{"formula": "K3H2Br", "sg": "P-3m1", "xc": "r²SCAN", "CBM effective mass [m_e]": 0.49}
{"formula": "Br3 Cl3 Cs2 Li4", "sg": "No. 23", "xc": "PBEsol", "CBM effective mass [m_e]": 0.38}
{"formula": "Cu1 Mg1 Rb1 Se2", "sg": "No. 67", "xc": "rev-vdW-DF2", "CBM effective mass [m_e]": 0.34}
{"formula": "Al7 As3 In1 N5", "sg": "No. 6", "xc": "HSEsol", "remark": "doubtful: the gap is so narrow that the bands may be inverted", "CBM effective mass [m_e]": 0.25}
{"formula": "HgZn3S2Se2", "sg": "Pm", "xc": "r²SCAN", "CBM effective mass [m_e]": 0.13}
{"formula": "Mg1 Pb7 S1 Se7", "sg": "No. 156", "xc": "EV93", "remark": "doubtful", "CBM effective mass [m_e]": 0.34}
{"formula": "SrGeAs2O8", "sg": "C2/m", "xc": "PBEsol", "CBM effective mass [m_e]": 0.44}
{"formula": "Ga1 H6 Pb1 Tl1", "sg": "No. 156", "xc": "PBEsol", "CBM effective mass [m_e]": 0.41}